Q: What does HISS give for O vacancy in amorphous In–Ga–Zn–O with a cation ratio In:Ga:Zn of 2:1:1 (number of atoms: 171, sample index: 3) (remark: a learned potential made the glass; not checked against measurements; the highest saddle's energy is only estimated)?
A: The macroscopic migration barrier, highest saddle on the easiest long-range path minus deepest-site energy, q = +2 is 1.55 eV.

Task: estimate the DD-PBE0 on HSE06 geometries result for a nitrogen–vacancy defect pair (N_C–V_Si) in 4H-SiC (P6₃mc, no. 186) (4H polytype, charge -1, spin 1, on the hexagonal site of C and the quasi-cubic site of Si, about Cs symmetry, nucleus: C with 3 Si at 1.82 to 1.84 Å, with the most spin, mean of 2 alike).
Answer: A_iso(¹³C) 54.7 MHz, anisotropic ¹³C HFC A_aniso (A∥ = A_iso + 2A_aniso) 23.4 MHz and spin density integrated over the atom's Voronoi cell 0.536 electrons

Q: What does harmonic transition-state theory on optB88-vdW//rev-vdW-DF2 give for the reaction SiI2OC(CH3)(CHC(CH3)(O))* → SiIOC(CH3)(CHC(CH3)(O))* + I* on Si-terminated IrSi(011) (axes b < a < c) (remark: the same calculation in rev-vdW-DF2 missed its lab check on barriers)?
A: The log10 of the forward rate coefficient in s⁻¹ at 200 °C is 11.1, the log10 of the forward rate coefficient in s⁻¹ at 300 °C is 11.5, the log10 of the forward rate coefficient in s⁻¹ at 400 °C is 11.7 and the 300 °C reverse rate constant per site at unit coverages, log10(k/s⁻¹) is 6.0.

Task: estimate the one-shot HSE06 on r2SCAN+rVV10 orbitals and geometries result for a vacuum-separated Hf₀.₅Zr₀.₅O₂ (112) slab containing 8 cation planes and constructed from the tetragonal structure (space group P42/nmc) (orientation given for a 3.6 Å × 3.6 Å × 5.2 Å cell, alternating hafnium and zirconium planes, 2×1 lateral cell, bare surfaces) (remark: this method missed its lab check; it may have no barrier to the lower form; only metastable; the k-mesh can miss a band edge).
Answer: ionisation potential from the bulk valence band maximum averaged over the two faces 7.88 eV

Task: estimate the optB88-vdW//rev-vdW-DF2 result for CdCl2-type NiI₂ (remark: not checked against measurements; open d shells are described poorly without a U).
Answer: heat of formation at 298 K from solid nickel and I2 gas at 1 bar, with harmonic phonons -0.442 eV/atom

Q: What does RPBE//r2SCAN+rVV10 give for the reaction Hf* + 4 F* + HBr(g) → Hf vacancy + HfF3Br(g) + HF(g) at a top Hf atom (originally bonded to 6 F) on amorphous HfF₄ (lateral cell area of 1.39 nm²) (remark: r2SCAN+rVV10 missed its lab check on which materials etch; one site of one small amorphous model)?
A: The overall reaction energy, normalised to the number of atoms removed is 0.93 eV.

Task: estimate the r2SCAN+rVV10 result for dicobalt hexacarbonyl tert-butylacetylene adsorbed on bare α-quartz SiO2(0001), closed by siloxane bridges (coverage 0.70 per nm², intact) (remark: not checked against measurements).
Answer: ΔE_ads (negative means binding) -0.72 eV

Q: What does LC-ωPBE-D3(BJ)/SMD//B3LYP-D4 give for the SiF-NH + OH⁻ reaction (aq, Si–N cleavage, corner site of the Si₄(NH)₆ cage model of silicon nitride, other corners bearing H) (3 additional explicit water molecules, 1 M etchant, associative mechanism) (remark: this method missed its lab check)?
A: The ΔG(separated reactants → reactant complex) at 25 °C is 35.2 kJ/mol, the first transition-state free energy referenced to the reactants at infinite separation (silicon–oxygen bond formation, 25 °C) is 56.3 kJ/mol, the Gibbs free energy of the first intermediate (adduct) relative to the separated reactants at 25 °C is -11.8 kJ/mol, the Gibbs free energy of the second transition state (H transfer) relative to the separated reactants at 25 °C is 3.5 kJ/mol, the relative Gibbs energy of the adduct INT2 (25 °C, separated reactants as zero) is -6.3 kJ/mol and the Gibbs energy ΔG of the Si–N bond-breaking transition state TS3 at 25 °C referenced to infinitely separated reactants is -0.4 kJ/mol.

Q: What does DFT (PBEsol) give for the Rh solute–vacancy exchange jump into a neighboring Ta site of Ta (Im-3m, no. 229) (hop length 2.86 Å, hop vector (0.5, 0.5, 0.5) in units of the lattice vectors a, b, c) (remark: not checked against measurements)?
A: The activation barrier for the jump is 1.27 eV.

Q: What does transition-state theory on optB88-vdW//r2SCAN+rVV10 give for tricarbonyl(trimethylenemethane)ruthenium adsorbed on a full inhibitor layer of acetylacetone (enol) (bound by Hacac → C5H7O2* + ½ H2; 3.4 per nm²), less one molecule per cell, on pristine TiN(100) (lateral cell area: 1.78 nm²) (remark: not checked against measurements; its electronic state is in doubt; with estimated vibrations)?
A: The log10 of the first-order rate constant for molecular desorption in s⁻¹ at 150 °C is 12.9.

Q: What does HSE06 ΔSCF give for a Si atom (bonded to 1 H at 1.49 Å, 1 O at 1.63 Å and 2 Si at 2.29 to 2.31 Å; bonded to the added H; 2.3 Å into the Si from the interface) at an O vacancy with added H (charge -1; 1.1 Å into the Si from the interface) in a stack of SiO₂/Si(001) (model 2) (remark: atoms' shifts narrowly missed their lab check; one small model of the interface; the passivant doesn't stay bonded at the defect; the frozen core made Si's shifts 12% too large in test molecules)?
A: The change in the same atom's Si 2p binding energy on introducing the defect is -0.83 eV.

Task: estimate the r2SCAN meta-GGA result for substitutional iron on the indium site (Fe_In) in GaInZnO₄ (R3m, no. 160) (neutral defect with 5 unpaired electrons, host modeled as ordered).
Answer: Fe displacement from the ideal lattice site 0.03 Å

Q: What does rev-vdW-DF2 on r2SCAN+rVV10 geometries give for Ni on pristine free-standing 1L h-BN (single atom) (remark: not checked against measurements)?
A: The ΔE‡ for passage through the sheet, relative to the landing site is 5.16 eV.

Q: What does r2SCAN meta-GGA give for substitutional niobium on the zirconium site (Nb_Zr) in monoclinic ZrO₂ (P2₁/c, no. 14) (most stable geometry for each charge state) (remark: not checked against measurements)?
A: The relaxation volume ΔV_rel of the -1 charge state, Fermi energy at the valence band edge is 2.0 Å3 and the relaxation volume of the defect with charge -1, electron chemical potential at the CBM is 1.9 Å3.

Task: estimate the PBE0-D3(BJ)//ωB97X-D3(BJ) result for the gas-phase dissociation La(NH2)3 → La(NH2)2 + NH2 (remark: not checked against measurements).
Answer: bond dissociation energy at 0 K 3.89 eV

Q: What does r2SCAN+rVV10 give for an unsupported (-201) thin film of β-phase (C2/m) Ga₂O₃ with a thickness of 6 cation layers (hkl for a 12.2 × 3.0 × 5.8 Å cell, 2×1 in-plane cell, +4 HF per face per 45 Å²) (remark: not checked against measurements)?
A: The surface stress along the 6.08 Å cell edge (tensile positive) is 1.70 N/m, the transverse surface stress (90° to the 6.08 Å cell axis, tensile > 0) is 0.93 N/m and the absolute shear surface stress along the 6.08 Å lattice vector is 0.03 N/m.

Task: estimate the HSE06 on r2SCAN+rVV10 geometries result for polar o-HfO₂ co-doped on the cation sublattice with Y (12.5%) and Ta (12.5%) (zero pressure, single Hf₂₄Y₄Ta₄O₆₄ SQS realization, lowest switching path found with all atoms free to move independently, 32 f.u.) (remark: not checked against measurements).
Answer: ferroelectric switching barrier 34.0 meV per formula unit

Task: estimate the r2SCAN+rVV10 result for N-doped m-Hf₀.₅Zr₀.₅O₂ (P21/c), 3.12% of anion sites substituted, with 1.56% compensating O vacancies (fully relaxed, single Hf₁₆Zr₁₆O₆₁N₂ SQS).
Answer: direction-averaged clamped-strain static permittivity 18.4, smallest principal component of the clamped static dielectric tensor 15.6, intermediate principal clamped static permittivity ε^S 19.3 and highest principal static k value at fixed strain 20.4

Q: What does PBE0-D3(BJ) on r2SCAN+rVV10 geometries give for one HCl molecule in fluorosilicate glass (SiOF) with 7% F (modelled as Si36F8O68) (at one cell's lowest site, centred 3.12 Å from the nearest atom of the undisturbed glass, closest contact H to F 2.01 Å) (remark: not checked against measurements; the glass is a bond-switching model)?
A: The gas insertion energy E_ins (w.r.t. the free gas, negative for binding) is -0.44 eV.

Task: estimate the PBE0-D3(BJ)/SMD//B3LYP-D4 result for the ethylenediamine-assisted Si–O hydrolysis step in the aqueous etching of SiO₂ (modeled by the Si(OSiH₃)₂(OH)-OSiH₃ cluster) (3 additional explicit water molecules, 1 M etchant, associative mechanism) (remark: this method missed its lab check).
Answer: ΔG(separated reactants → reactant complex) at 25 °C -4.4 kJ/mol, ΔG‡(TS1) vs. separated reactants (Si–O formation + H transfer, 25 °C) 48.0 kJ/mol, Gibbs free energy of the first intermediate (adduct) relative to the separated reactants at 25 °C 39.0 kJ/mol, relative Gibbs energy of the adduct INT2 (25 °C, separated reactants as zero) 17.8 kJ/mol, Gibbs energy ΔG of the Si–O bond-breaking transition state TS3 at 25 °C referenced to infinitely separated reactants 47.8 kJ/mol and relative free energy of the product complex (PC) at 25 °C, with the sum of the isolated reactants set to zero -4.9 kJ/mol

Q: What does HSE06 hybrid DFT give for substitutional beryllium on the hafnium site (Be_Hf) in monoclinic HfO₂ (spin state with total moment 0 μB for defect charge 0 and 1 μB for defect charge -1, metastable form of the defect at charge 0) (remark: it has rearranged away from the named sites; the same atoms are lower as another defect; one charge is never the lowest (negative U); from an extrapolated curve; such values missed their lab check)?
A: The Franck–Condon energy E_FC in final charge state 0, from the ground-state geometry of initial charge state -1 is 2.36 eV, the HR factor, q = 0, starting at the q = -1 geometry is 46, the Franck–Condon energy E_FC in final charge state -1, from the ground-state geometry of initial charge state 0 is 4.42 eV and the HR factor, q = -1, starting at the q = 0 geometry is 130.

Task: estimate the r2SCAN-D4//ωB97X-D3(BJ) result for Cl atom loss from gaseous WOCl₃ to form WOCl₂ (remark: not checked against measurements; a ground state's spin is unsure).
Answer: bond dissociation energy at 0 K 3.92 eV

Task: estimate the transition-state theory on CCSD(T)//PBE0-D3(BJ) result for the gas-phase reaction Se(OEt)2 + H2O → Se(OH)(OEt) + EtOH (remark: not checked against measurements; the barrier from the reactants' complex may be much higher).
Answer: log10 of the pseudo-first-order rate constant in s⁻¹ at 100 Pa of co-reactant and 200 °C -12.1, log10 of the pseudo-first-order rate constant in s⁻¹ at 100 Pa of co-reactant and 300 °C -9.6 and log10 of the pseudo-first-order rate constant in s⁻¹ at 100 Pa of co-reactant and 400 °C -7.9

Q: What does DFT-LDA give for a perovskite cell of 4 SrTiO₃ units with 3 of its strontium atoms replaced by barium (lowest arrangement found, (001) film at 0% biaxial strain, space group Pm, pseudocubic axes a ≤ b) (remark: the same calculation in r2SCAN+rVV10 missed its lab check; for one orientation of the dopants; the cell is polar, so this may be a frozen ferroelectric's response; r2SCAN+rVV10 missed a lab check of how strain shifts anatase's soft mode; omits the quantum motion that keeps real SrTiO3 non-polar)?
A: The polar soft-mode frequency ω_SM along a is 94 cm⁻¹, the soft TO mode frequency for E ∥ b is 94 cm⁻¹, the soft phonon frequency for polarization along c is 101 cm⁻¹, the soft-mode share of the a-axis lattice permittivity is 0.20, the b-axis soft-mode contribution normalized to the b-axis ionic dielectric constant is 0.20 and the relative contribution of the soft mode to the lattice dielectric constant along c is 0.16.

Q: What does r2SCAN+rVV10 give for tetrakis(dimethylamido)hafnium adsorbed on a full inhibitor layer of trichloro(propyl)silane (bound by Si(nPr)Cl3 → SiC3H7* + 3 Cl*; 1.3 per nm²) on bare W(110) (1.48 nm² cell) (remark: not checked against measurements; the inhibitors move aside, over an unknown barrier)?
A: The non-dissociative adsorption energy (negative if bound) is -1.56 eV.

Q: What does a collision-limit estimate on ωB97M-V//PBE0-D3(BJ) give for the gas-phase reaction TeH(OH) → TeH + OH (remark: not checked against measurements; spin-orbit coupling is treated only roughly)?
A: The log10 of an upper bound on the high-pressure rate constant in s⁻¹ at 200 °C is -10.6, the log10 of an upper bound on the high-pressure rate constant in s⁻¹ at 300 °C is -5.9 and the log10 of an upper bound on the high-pressure rate constant in s⁻¹ at 400 °C is -2.6.

Q: What does r2SCAN-D4//ωB97X-D3(BJ) give for gaseous Ta(OEt)⁻ (quartet, anion of: ethoxotantalum) (remark: the doublet is spin-contaminated, so the true gap may differ much)?
A: The electronic spin-state splitting E_doublet − E_quartet is 0.44 eV.

Task: estimate the transition-state theory on optB88-vdW//r2SCAN+rVV10 result for (benzene)(1,3-cyclohexadiene)ruthenium adsorbed on non-crystalline TiO₂ with 4.1 surface OH groups per square nanometer (lateral cell area: 1.46 nm²) (remark: not checked against measurements; one patch of a glass that a learned potential made).
Answer: activation energy of non-dissociative desorption at 250 °C (Arrhenius) 1.15 eV, log10 of the first-order rate constant for molecular desorption in s⁻¹ at 150 °C 4.1, log10 of the first-order rate constant for molecular desorption in s⁻¹ at 250 °C 6.7, log10 of the first-order rate constant for molecular desorption in s⁻¹ at 350 °C 8.5 and log10 of the first-order rate constant for molecular desorption in s⁻¹ at 450 °C 9.8

Q: What does B2GP-PLYP-D3(BJ)//ωB97X-D3(BJ) give for the gas-phase dissociative ionization e⁻ + HfCp2(NH2) → HfCp(NH2) + Cp⁺ + 2 e⁻ (remark: not checked against measurements)?
A: The 0 K thermochemical threshold energy is 13.04 eV.

Task: estimate the PBE0-D3(BJ)//ωB97X-D3(BJ) result for the gas-phase dissociation n-C3F7 → CF3CF2CF + F (parent molecule: heptafluoropropyl radical) (remark: not checked against measurements).
Answer: bond dissociation energy at 0 K 5.02 eV

Q: What does ωB97M-V//ωB97X-D3(BJ) give for the gas-phase dissociative ionization e⁻ + Al(vinyl)Cl2 → Al(vinyl)Cl⁺ + Cl + 2 e⁻ (remark: not checked against measurements)?
A: The 0 K thermochemical threshold energy is 12.05 eV.

Q: What does ωB97M-V//ωB97X-D3(BJ) give for the gas-phase dissociative ionization e⁻ + Ni(EtCp)(OH) → Ni(EtCp)⁺ + OH + 2 e⁻ (remark: not checked against measurements; a ground state's spin is unsure)?
A: The 0 K thermochemical threshold energy is 10.70 eV.